Calculated properties

| Formula | Method | Remark | Result |
|---|---|---|---|
| reaction cyclo[C(C(C)(CH))CHCHC(CH2)CHCH]* → cyclo[C(CC)CHCHC(CH2)CHCH]* + CH* on Ru(0001) | harmonic transition-state theory on r2SCAN+rVV10//rev-vdW-DF2 | the same calculation in rev-vdW-DF2 missed its lab check on barriers | log10 of the forward rate constant in s⁻¹ (200 °C) 3.9; log10 of the forward rate constant in s⁻¹ (300 °C) 5.6; log10 of the forward rate constant in s⁻¹ (400 °C) 6.8; log10 of the backward rate constant in s⁻¹ (300 °C, per site at unit coverages) 2.1 |
| the reaction MoF6* + Al* → MoF5* + AlF* on Mo(111) | harmonic transition-state theory on optB88-vdW//rev-vdW-DF2 | the same calculation in rev-vdW-DF2 missed its lab check on barriers; further bonds break past the saddle | log10 of the forward rate constant in s⁻¹ (200 °C, per site at unit coverages) 4.4; log10 of the forward rate constant in s⁻¹ (300 °C, per site at unit coverages) 5.6; log10 of the forward rate constant in s⁻¹ (400 °C, per site at unit coverages) 6.4; log10 of the backward rate constant in s⁻¹ (300 °C, per site at unit coverages) -12.9 |